thallium monoselenide [Fm-3m] by r2SCAN+rVV10 -> theoretical bandgap energy 0.00 eV; vs measured: TlSe (I4/mcm): band gap 0.74 eV (298 K)
Al(100) deposited on PdTe(10-10) by r2SCAN+rVV10 -> work of separation (WoS) 1.87 J m⁻², shortest distance across the interface 2.45 Å, contact potential difference Φ(film) − Φ(substrate) -0.630 eV
MgTa₄N₃ [R-3m], partner: GaN(10-10) by PBEsol with HSE06's edges -> electron barrier height of the Schottky contact to GaN(10−10) (PBEsol, band edges from HSE06) 1.86 eV, Φ_Bp on GaN(10−10) (PBEsol, HSE06 band edges) 1.34 eV
CaZrO₃(010)/CuScO₂(11-20) junction by r2SCAN+rVV10 with HSE06 band edges -> valence band offset (film relative to the substrate) -2.05 eV, conduction band offset (film relative to the substrate) -0.0650 eV
InTaO₄(010)–Fe(110) interface by r2SCAN+rVV10 -> interfacial distance 1.65 Å
Cs(110) deposited on hexagonal GaN(11-20) by r2SCAN+rVV10 -> shortest distance across the interface 2.91 Å, interfacial dipole energy -1.74 eV
Fm-3m CaF2(111) on Fm-3m ThO2(111) by r2SCAN+rVV10 -> work of separation (WoS) 1.64 J m⁻², shortest distance across the interface 2.37 Å, interfacial dipole energy -0.00882 eV
NiAl(110)/InGaO₃(0001) Schottky contact, fit 2 by r2SCAN+rVV10 with HSE06 band edges (remark: this method failed a lab check: a barrier's change between two metals on one substrate) -> φ_Bn -0.357 eV, φ_Bp 3.65 eV
bilayer ZrTeSe4 by r2SCAN+rVV10 -> out-of-plane interlayer stiffness 50.3 GPa/nm, shear stiffness K_s 14.5 GPa/nm, spacing between the closest atomic planes of the two layers 2.99 Å
PbGeO₃–NaSbO₃ heterointerface (substrate: La₀.₅Y₀.₅GaO₃(001)) by a dielectric-dependent hybrid+SOC -> valence band offset (first layer relative to the second layer) 1.82 eV, theoretical energy gap of the first layer 0.786 eV, theoretical energy gap of the second layer 3.75 eV
Mo(110)/K₃AuO(110) Schottky contact by r2SCAN+rVV10 with HSE06 band edges (remark: this method failed a lab check: a barrier's change between two metals on one substrate) -> φ_Bn 0.883 eV, φ_Bp 0.524 eV
Mo₅Si₃(100) deposited on W₅Si₃(100), fit 3 by r2SCAN+rVV10 -> work of separation (WoS) 5.72 J m⁻², shortest distance across the interface 2.51 Å, contact potential difference Φ(film) − Φ(substrate) -0.258 eV
Zn₀.₅₆₂₅Cd₀.₄₃₇₅Se–MgSe heterointerface (substrate: Zn₀.₇₅Cd₀.₂₅Se(001)) by HSE06+SOC -> conduction band offset (second layer relative to the first layer) 0.878 eV, valence band offset (first layer relative to the second layer) 0.873 eV, theoretical energy gap of the first layer 1.79 eV, theoretical energy gap of the second layer 3.54 eV
MnFe4CoRh2 [P4/nmm], (201) surface by r2SCAN -> surface energy γ 2.42 J m⁻²
WN(10-10) deposited on tetragonal GeO₂(100), fit 2 by r2SCAN+rVV10 -> shortest distance across the interface 1.97 Å, interfacial dipole energy -0.841 eV
ZnSe(100)/Cu₂ZnGeSe₄(001) junction by r2SCAN+rVV10 with HSE06 band edges -> valence band offset (film relative to the substrate) -0.0256 eV, conduction band offset (film relative to the substrate) 1.52 eV